First-principles data

## w-boron nitride, -0.8% biaxial strain in the (11-20) plane
mBJ results
directional harmonic mean hole mass ⟨1/m$_h$*⟩⁻¹: 0.709 m_0